DFT results

β-Si3N4, defect pair of substitutional O on the N site and substitutional Al on the Si site, on the N site with 3 Si neighbours at a mean 1.73 Å, net spin 0 μB at charge 0 and 1 μB at charge -1 by HSE (remark: one charge is never the lowest (negative U)) → trap level Et − Ev (-1/0) 5.30 eV, trap depth Ec − Et (-1/0) 0.46 eV